With DFT-PBEsol, we obtain for Os2Re6HfScHo2 (P3m1) a shear modulus of 71 GPa and a Young's modulus of 193 GPa.
With RPBE, we obtain for a (211) slab of ThPd12Ac3S16 (Fm-3) an O adsorption energy (RPBE) of 0.60 eV, an energy of adsorption of CO (GGA-RPBE) of -0.82 eV and a RPBE adsorption energy of O relative to that of CO of 1.42 eV.